NbMoIr2Si2 (#26) was studied in PBEsol, where its net moment equals 0.07 μB/atom.
Within PBE, a thin (100)-oriented layer of Fe2Ni3 (≈7-Å-thick layer, film plane {211} in the underlying cubic frame, outermost Fe exchanged for Pt) is found to have a net moment of 1.02 μB/atom.
Within PBEsol, IrCoCdSi (1 1 0) (#99) (t_film = 8.0 Å) is found to have a net moment of 0.17 μB/atom.
Within PBEsol, NbTiO4 (#119) is found to have a net moment of 0.09 μB/atom.